Computed values

* CsAlSi3O8 (P-1): r2SCAN electron DOS effective mass 0.48 m_0, effective conduction band density of states (300 K) 8.3e+18 per cm³, spacing of the two lowest CBs 1.80 eV, valence-band hole effective mass 16 m_0, valence band DOS mass 13 m_0, effective valence band density of states (300 K) 1.2e+21 per cm³
* intermetallic Cs2KBi (P6_3/mmc): r2SCAN+rVV10 shifted to the HSE06 gap n(0) 2.72, optical dielectric constant 7.41, index of refraction n for 589 nm light 1.58, static electronic birefringence 0.087, Δn at 589 nm 1.548, direct-transition absorption onset at α = 1 × 10⁴ cm⁻¹ 0.87 eV
* C12H11BrO4 (P-1): r2SCAN+rVV10 formation enthalpy -0.25 eV/atom
* Zr2TiIn (C2/m): r2SCAN Zr 4d projected DOS at the Fermi level (states/eV per Zr atom) 0.93, Ti 3d projected DOS at the Fermi level (states/eV per Ti atom) 0.81, In 5s projected DOS at the Fermi level (states/eV per In atom) 0.021, In 5p projected DOS at the Fermi level (states/eV per In atom) 0.29
* intermetallic Rh3Zn (C2/m): r2SCAN colour parameter L* 87, a* 1, CIELAB b* (+ yellow, − blue) 1, chroma C* 1
* Fr2Ag2HfSe4 (francium silver hafnium selenide) (C222): HSE06 theoretical Eg (direct) 3.02 eV, theoretical energy gap including spin-orbit interaction 2.57 eV, theoretical smallest same-k valence-to-conduction gap with SOC 2.98 eV
* Mn (Im-3m): r2SCAN mean local plus induced spin moment per Mn atom 3.76 Bohr magnetons
* NaYbP2S6 (P-1): r2SCAN+rVV10 electric field gradient Vzz at Na 0.96 ×10²¹ V/m², ηQ(Na) 0.27, Na NQCC (absolute value) 2.43 MHz, maximum sodium nuclear quadrupole resonance (NQR) frequency 1.23 MHz
* ScMn3Si2 (P6/mmm): r2SCAN interband part of Im ε(ω) at a photon energy of 3 eV 15, interband part of Im ε(ω) at a photon energy of 5 eV 8.5
* CaCr2P2 (calcium chromium phosphide) (I4/mmm): r2SCAN average Bader volume per Ca atom 13.7 Å3, average Bader volume per Cr atom 12.1 Å3, average Bader volume per P atom 24.3 Å3
* NaLi2MnO4 (sodium lithium manganese oxide) (Pmn2_1): r2SCAN+U electron effective mass 5.70 m_0
* PbYb2S4 (lead ytterbium sulfide) (Pnma): r2SCAN+rVV10 Pb 6s projected DOS at the Fermi level (states/eV per Pb atom) 0.002, Pb 6p projected DOS at the Fermi level (states/eV per Pb atom) 0.026, Yb 5d projected DOS at the Fermi level (states/eV per Yb atom) 0.034, Yb 4f projected DOS at the Fermi level (states/eV per Yb atom) 4.22, S 3p projected DOS at the Fermi level (states/eV per S atom) 0.067
* Sc3Co2Pt (P4/mmm): r2SCAN magnetic moment at the Co site 1.30 Bohr magnetons, magnetic moment at the Pt site 0.04 Bohr magnetons
* LaAg2Si2 (lanthanum silver silicide) (I4/mmm): r2SCAN intraband plasma frequency 4.30 eV, rms Fermi velocity ⟨v_F²⟩^(1/2) 7.42 ×10⁵ m/s, electrical resistivity times electron MFP 20.6 ×10⁻¹⁶ Ω m², minimum plasma energy ħω_p 4.14 eV, largest principal plasma frequency 4.38 eV, ρλ along the most favorable axis 19.0 ×10⁻¹⁶ Ω m²
* ordered In4.5Ga0.5Bi (P4/mmm): r2SCAN In 5s projected DOS at the Fermi level (states/eV per In atom) 0.11, In 5p projected DOS at the Fermi level (states/eV per In atom) 0.24, Ga 4s projected DOS at the Fermi level (states/eV per Ga atom) 0.047, Ga 4p projected DOS at the Fermi level (states/eV per Ga atom) 0.36, Bi 6s projected DOS at the Fermi level (states/eV per Bi atom) 0.045, Bi 6p projected DOS at the Fermi level (states/eV per Bi atom) 0.46
* YPdZn4 (F-43m): r2SCAN first-neighbor distance r(Zn–Zn) 2.55 angstrom, dNN(Pd–Zn) 3.02 angstrom, dNN(Y–Zn) 3.03 angstrom